[hybrid DFT (HSE06)] Li2K2GeS4 in P2/c: net moment = 0.00 μB/atom
[DFT (r2SCAN)] Al2BeS4 in Fd-3m: energy of formation = -1.23 eV/atom
[DFT (r2SCAN)] SrMgC2O6 in R-3: volume = 11.5 Å³/atom
[DFT (r2SCAN)] MoSiO4 in C2/m: shear modulus = 93 GPa, Young's modulus = 243 GPa
[DFT (PBE)] Be3Cu2S4 in P-43m: density = 3.43 g/cm³, energy above competing phases = 188 meV/atom, cohesive energy = 3.96 eV/atom
[r²SCAN+U] CrGaMgO4 in P-4m2: net moment = 0.00 μB/atom
[DFT (r2SCAN)] PdTbGe2 in Immm: density = 8.82 g/cm³, energy above competing phases = -2 meV/atom, states at Fermi level = 0.33 per eV per atom
[DFT (r2SCAN)] RhNiSr2O6 in Fm-3m: density = 6.05 g/cm³, energy above competing phases = 68 meV/atom, cohesive energy = 4.91 eV/atom
[r²SCAN+U] VFeMgO4 in Imma: volume = 10.5 Å³/atom
[r²SCAN+U+rVV10] chromic anhydride (CrO3) in P-1: energy of formation = -1.39 eV/atom; vs expt.: CrO3 (Ama2): formation enthalpy = -585.8 kJ/mol (298 K)
[hybrid DFT (HSE06)] disodium selenide (Na2Se) in Pnma: calculated band gap = 2.66 eV
[DFT (r2SCAN)] PtNiTe in Pnma: net moment = 0.00 μB/atom